DFT results

| Compound | Space group | System | Method | Remark | Result |
|---|---|---|---|---|---|
| AlPtY | No. 62 | crystal structure from r2SCAN, cell edges b, a, c in order of increasing length | LAK | - | Sharvin conductance per unit area through the (001) plane 0.315 ×10¹⁵ S/m²; Sharvin conductance per unit area through the (100) plane 0.391 ×10¹⁵ S/m²; Sharvin conductance per unit area through the (010) plane 0.414 ×10¹⁵ S/m²; Sharvin conductance per unit area through the (110) plane 0.427 ×10¹⁵ S/m²; Sharvin conductance per unit area through the (101) plane 0.390 ×10¹⁵ S/m²; Sharvin conductance per unit area through the (011) plane 0.399 ×10¹⁵ S/m² |
| InGaZnO4 in the amorphous state | - | In atom (bonded to 5 O; to 4 O without the defect; 3.84 Å from the defect) at an O vacancy holding two H (charge 0; as two H on metals; the missing O was bonded to 3 In and 1 Zn; nearest metals Zn at 1.9 Å, In at 2.2 Å, In at 2.2 Å, In at 2.3 Å and Zn at 3.0 Å) | r²SCAN | such values missed their lab check, which had only other elements; a learned potential made the glass; the sign means little, as η is near 1 | ¹¹⁵In C_Q -268 MHz; electric field gradient asymmetry parameter 0.98 |
| the gas-phase dissociative ionization e⁻ + ZrOF2 → ZrOF⁺ + F + 2 e⁻ | - | - | PBE0-D3(BJ)//ωB97X-D3(BJ) | not checked against measurements | thermochemical threshold E_th(0 K) 13.56 eV |
| reaction CF2Br(g) → CF2(g) + Br(g) | - | - | CCSD(T)//ωB97X-D3(BJ) | not checked against measurements | dissociation energy at 0 K 1.31 eV |
| Cu(110) slab, initially bare, with H surface coverage of 22.3 atoms per square nanometre | - | 0.72 nm² surface cell | r2SCAN+rVV10 | from a provisional projection | average ICOHP of the H-Cu bonds for added H coordinated to 4 Cu -1.15 eV; average covalent bond order ICOBI between H and Cu for newly added H bonded to 4 Cu 0.14 |
| interstitial F at the coincidence interface of Si-terminated CoSi2(111) with N-terminated wurtzite AlN(000-1) | - | interfacial solute density of one atom per 1.10 nm², 9:13 surface cells in coincidence at 13.9°, AlN side strained by 0.7% and 0.7% | r²SCAN | this method missed its lab check; an idealized interface, with no sites tried inside the AlN; a lower, rearranged form isn't counted; a lower, rearranged form on a fracture surface isn't counted; the conductor would break within itself first | Rice-Wang ΔW_sep per solute, solute retained on the cleaved CoSi2 surface (< 0 embrittling) -1.36 eV; ΔW_sep/A, solute on the CoSi2 fracture surface -0.20 J m-2 |
| adsorbate-free Ru(0001) | - | Si atom (bonded to O and 3 C) of intact adsorbed SiMe3(OH), surface coverage 0.99 nm⁻² | r2SCAN ΔSCF on r2SCAN+rVV10 geometries | not checked against measurements | initial-state part of the Si 2p3/2 shift (relative to Si bonded to O and 3 C in gaseous SiMe3(OH), after adding the adsorbate-free surface's work function) 1.63 eV |
| reaction SiCH3* → CH3* + Si* on Co/Si-terminated CoSi(100) precovered with 7.7 O per nm² | - | surface cell area 1.17 nm² | r2SCAN+rVV10//rev-vdW-DF2 | the same calculation in rev-vdW-DF2 missed its lab check on clean surfaces' barriers; the surface itself rearranges; the energy of spin polarization is rev-vdW-DF2's; the layer rearranges into a lower form than its reference; the layer has a lower arrangement that the search missed; counts from the reactant's rearranged layer; the slab's lower magnetic state isn't used | activation barrier relative to the adsorbed reactant 1.62 eV; reverse reaction barrier with respect to separately adsorbed products 1.57 eV |